Simulation summary

Compound & Space group & Case & Functional & Calculated maximum gap around the Fermi energy [eV] & Calculated energy gap between occupied and unoccupied states [eV] \\
\hline
Ga3Al4P6As & R3m & neutral Ga-on-Al antisite (site 3 of 4), 56-atom cell & DFT-HSE06 & 1.846 & 1.846 \\